{"compound": "lanthanum oxytelluride", "space_group": "I4/mmm", "system": "(001)-plane biaxial strain: +1%", "method": "GGA-PBE", "ε_zz (z normal to the (001) plane) [%]": -0.755}
{"compound": "Ba2InNbO6", "space_group": "P4/mmm", "system": "+0.5% biaxial strain in the (001) plane", "method": "GGA-PBE", "ε_zz (z normal to the (001) plane) [%]": -0.364}
{"compound": "Fe5B2Si", "space_group": "I4/mcm", "system": "-1.6% biaxial strain in the (001) plane", "method": "GGA-PBE", "ε_zz (z normal to the (001) plane) [%]": 1.667}
{"compound": "CuAu-ordered AlGaN2", "system": "(001)-plane biaxial strain: +1%", "method": "GGA-PBEsol", "ε_zz (z normal to the (001) plane) [%]": -1.134}
{"compound": "Ta4C5", "space_group": "I4/m", "system": "-1% biaxial strain in the (001) plane", "method": "GGA-PBE", "ε_zz (z normal to the (001) plane) [%]": 0.414}
{"compound": "Ba2ZrTiO6", "space_group": "P4/mmm", "system": "(001)-plane biaxial strain: +2%", "method": "GGA-PBE", "ε_zz (z normal to the (001) plane) [%]": -1.187}
{"compound": "hafnium zirconate", "space_group": "P-4m2", "system": "(001)-plane biaxial strain: -1%", "method": "GGA-PBE", "ε_zz (z normal to the (001) plane) [%]": 0.447}
{"compound": "tungsten triselenide", "space_group": "P4/mbm", "system": "(001)-plane biaxial strain: -0.75%", "method": "PBE+D3(BJ)", "ε_zz (z normal to the (001) plane) [%]": 0.313}
{"compound": "WTiO4", "space_group": "I-4m2", "system": "(001)-plane biaxial strain: +3%", "method": "r²SCAN", "ε_zz (z normal to the (001) plane) [%]": -1.055}
{"compound": "chalcopyrite magnesium silicon diphosphide", "system": "(001)-plane biaxial strain: +3%", "method": "GGA-PBE", "ε_zz (z normal to the (001) plane) [%]": -4.740}
{"compound": "Na4AsBr", "space_group": "I4/mmm", "system": "-1% biaxial strain in the (001) plane", "method": "GGA-PBE", "ε_zz (z normal to the (001) plane) [%]": 0.199}
{"compound": "HfNi2Si2", "space_group": "I4/mmm", "system": "-2.4% biaxial strain in the (001) plane", "method": "GGA-PBE", "ε_zz (z normal to the (001) plane) [%]": 2.520}
{"compound": "ScInAl2N4", "space_group": "I-4", "system": "+2% biaxial strain in the (001) plane", "method": "GGA-PBE", "ε_zz (z normal to the (001) plane) [%]": -2.864}
{"compound": "strontium metaniobate", "space_group": "P4/mmm", "system": "(001)-plane biaxial strain: +1.5%", "method": "GGA-PBEsol", "ε_zz (z normal to the (001) plane) [%]": -0.755}
{"compound": "CuSn5O6", "space_group": "P4mm", "system": "(001)-plane biaxial strain: +1.2%", "method": "rev-vdW-DF2", "ε_zz (z normal to the (001) plane) [%]": -1.105}
{"compound": "BaSrIrO4", "space_group": "I4mm", "system": "(001)-plane biaxial strain: -3%", "method": "GGA-PBEsol", "ε_zz (z normal to the (001) plane) [%]": 1.750}
{"compound": "BaSrMo2O6", "space_group": "P4/mmm", "system": "(001)-plane biaxial strain: -3.6%", "method": "GGA-PBEsol", "ε_zz (z normal to the (001) plane) [%]": 2.079}
{"compound": "ThPd2Si2", "space_group": "I4/mmm", "system": "(001)-plane biaxial strain: +0.8%", "method": "r²SCAN", "ε_zz (z normal to the (001) plane) [%]": -0.865}
{"compound": "Hf2SnSiO8", "space_group": "I-4m2", "system": "(001)-plane biaxial strain: -1.5%", "method": "GGA-PBE", "ε_zz (z normal to the (001) plane) [%]": 1.015}
{"compound": "Ni4AgAuSn2", "space_group": "P4/mmm", "system": "(001)-plane biaxial strain: -0.75%", "method": "GGA-PBE", "ε_zz (z normal to the (001) plane) [%]": 1.383}
{"compound": "TaMoCo6", "space_group": "P4/mmm", "system": "(001)-plane biaxial strain: +3%", "method": "GGA-PBE", "ε_zz (z normal to the (001) plane) [%]": -2.798}
{"compound": "ScInSe3", "space_group": "I-4m2", "system": "(001)-plane biaxial strain: +1.5%", "method": "GGA-PBEsol", "ε_zz (z normal to the (001) plane) [%]": -0.764}
{"compound": "Na2Li3F5", "space_group": "I4/mmm", "system": "+3% biaxial strain in the (001) plane", "method": "GGA-PBEsol", "ε_zz (z normal to the (001) plane) [%]": -1.500}
{"compound": "AuTlTe2", "space_group": "I-4m2", "system": "(001)-plane biaxial strain: -2.25%", "method": "GGA-PBEsol", "ε_zz (z normal to the (001) plane) [%]": 2.733}
{"compound": "Ga2Al3As5", "space_group": "I-4m2", "system": "(001)-plane biaxial strain: +1.6%", "method": "GGA-PBE", "ε_zz (z normal to the (001) plane) [%]": -1.474}
{"compound": "β-elemental tin", "system": "(001)-plane biaxial strain: -1.5%", "method": "GGA-PBE", "ε_zz (z normal to the (001) plane) [%]": 1.055}
{"compound": "Si3C", "space_group": "P-4m2", "system": "(001)-plane biaxial strain: +1.2%", "method": "r²SCAN", "ε_zz (z normal to the (001) plane) [%]": -0.771}
{"compound": "TiWRu2", "space_group": "P4/mmm", "system": "(001)-plane biaxial strain: -3%", "method": "GGA-PBEsol", "ε_zz (z normal to the (001) plane) [%]": 3.874}
{"compound": "DyCeFe2Si2", "space_group": "P4mm", "system": "(001)-plane biaxial strain: +1%", "method": "GGA-PBEsol", "ε_zz (z normal to the (001) plane) [%]": -0.700}
{"compound": "LaBiAl2O6", "space_group": "I-42m", "system": "+1.2% biaxial strain in the (001) plane", "method": "r²SCAN", "ε_zz (z normal to the (001) plane) [%]": -0.987}
{"compound": "PbSrNb2O6", "space_group": "P4/mmm", "system": "-1.2% biaxial strain in the (001) plane", "method": "r²SCAN", "ε_zz (z normal to the (001) plane) [%]": 0.861}
{"compound": "ZrWTe8", "space_group": "P422", "system": "(001)-plane biaxial strain: +3.6%", "method": "GGA-PBEsol", "ε_zz (z normal to the (001) plane) [%]": -1.457}